HSE06-D3(BJ)//r2SCAN+rVV10 gives the etch step (*O)3Si(OCH3) + HF(g) → (*O)2SiF(OCH3) + *OH (HF breaking the Si-O back bond) on hydroxylated α-cristobalite SiO₂(101) (4.9 OH/nm², single silanols) (periodic slab with a lateral area of 1.63 nm²) (remark: the product has a lower form) a computed post-reaction thin-slab bandgap (products adsorbed, surface states included) of 7.65 eV.
HSE06-D3(BJ)//r2SCAN+rVV10 gives the etch step *Al + *OH + HI(g) → *Al-I + H2O(g) (HI turning OH into H2O) on hydroxylated α-Al2O3(0001), with 5.1 terminal OH and 5.1 bridging OH per nm² (1.37 nm² cell) a computed thin-slab bandgap (before the etch step, surface states included) of 6.73 eV, a pre-reaction highest occupied energy level of the slab with respect to vacuum of -8.36 eV, a slab LUMO energy vs. vacuum before the reaction step of -1.63 eV, a computed thin-slab band gap including surface states after the reaction step and removal of any gaseous product of 5.61 eV, a vacuum-referenced energy of the slab's highest occupied state after reaction and desorption of any volatile product of -7.44 eV and a vacuum-aligned lowest unoccupied level of the product slab, free of gaseous products of -1.83 eV.